{"compound": "MgYNi4", "space_group": "F-43m", "system": "neutral Mg vacancy, 24-atom cell", "method": "r2SCAN meta-GGA", "N(E) within ~0.4 eV of EF [states/eV per atom]": 0.835}
{"compound": "LaPdGe₂", "space_group": "Cmcm, orthorhombic", "method": "r2SCAN meta-GGA", "N(E) within ~0.4 eV of EF [states/eV per atom]": 0.393}
{"compound": "Ti₃Se₄", "space_group": "P6₃/m, hexagonal", "system": "yttrium-on-titanium substitution, 1 in 12", "method": "DFT (PBEsol)", "N(E) within ~0.4 eV of EF [states/eV per atom]": 0.601}
{"compound": "CaLa₅Au₆", "space_group": "C2/m, monoclinic", "system": "neutral vacant gold site (next to 6 Au, 2 Ca and 6 La), 24-atom cell", "method": "AM05", "N(E) within ~0.4 eV of EF [states/eV per atom]": 0.935}
{"compound": "Ni12Sn3Bi", "space_group": "P4/mmm", "method": "r²SCAN+rVV10", "N(E) within ~0.4 eV of EF [states/eV per atom]": 0.609}
{"compound": "Y₃NiSn₅", "space_group": "P31m, trigonal", "system": "bismuth-on-tin substitution (9-fold site), 1 in 15", "method": "DFT-LDA", "N(E) within ~0.4 eV of EF [states/eV per atom]": 0.614}
{"compound": "In₄NAs₂Sb", "space_group": "R3m, rhombohedral", "system": "neutral hydrogen interstitial, 32-atom cell", "method": "DFT-LDA", "N(E) within ~0.4 eV of EF [states/eV per atom]": 0.144}
{"compound": "YSc2Zn", "space_group": "P4/mmm", "system": "neutral B interstitial, 32-atom cell", "method": "r2SCAN meta-GGA", "N(E) within ~0.4 eV of EF [states/eV per atom]": 1.121}
{"compound": "La₃SnO₂", "space_group": "I4/mmm, tetragonal", "system": "phosphorus-on-oxygen substitution, 1 in 10", "method": "SG4", "N(E) within ~0.4 eV of EF [states/eV per atom]": 0.411}
{"compound": "Fe5Ni3B4", "space_group": "Amm2", "system": "neutral Fe-on-Ni antisite (next to 4 B, 5 Fe and 6 Ni), 36-atom cell", "method": "r2SCAN meta-GGA", "N(E) within ~0.4 eV of EF [states/eV per atom]": 0.530, "spin polarisation of the electronic states near the Fermi level [%]": -51.05, "total spin moment ms of the cell [Bohr magnetons]": 40.16, "largest single-site spin moment (m_max) [Bohr magnetons]": 2.646}
{"compound": "Hf₆TiN₇", "space_group": "I4/mmm, tetragonal", "system": "zirconium-on-hafnium substitution (site 1 of 3), 16.7% Zr", "method": "r2SCAN meta-GGA", "N(E) within ~0.4 eV of EF [states/eV per atom]": 0.329}
{"compound": "YCu2Zn3", "space_group": "P6/mmm", "system": "Gd substituting for Y, 1 in 6", "method": "HSE06 hybrid DFT", "N(E) within ~0.4 eV of EF [states/eV per atom]": 0.394, "spin polarisation of the electronic states near the Fermi level [%]": -1.11, "total spin moment ms of the cell [Bohr magnetons]": 7.409, "largest single-site spin moment (m_max) [Bohr magnetons]": 7.186}
{"compound": "HfTaS₂Te₂", "space_group": "P3m1, trigonal", "method": "r²SCAN+D3(BJ)", "N(E) within ~0.4 eV of EF [states/eV per atom]": 0.431}
{"compound": "La₂Co₂GeSi", "space_group": "P4mm, tetragonal", "method": "SOGGA", "remark": "doubtful: the average over energy may be far from the value at the Fermi level itself, and can even change the other way", "N(E) within ~0.4 eV of EF [states/eV per atom]": 0.722, "spin polarisation of the electronic states near the Fermi level [%]": 12.96}
{"compound": "2H-NbS2", "space_group": "P63/mmc", "system": "Re substituting for Nb, 12.5% Re", "method": "rev-vdW-DF2", "N(E) within ~0.4 eV of EF [states/eV per atom]": 0.555}
{"compound": "rock-salt indium phosphide", "space_group": "Fm-3m, cubic", "system": "magnesium-on-indium substitution, 1 in 16", "method": "OFR2", "N(E) within ~0.4 eV of EF [states/eV per atom]": 0.506}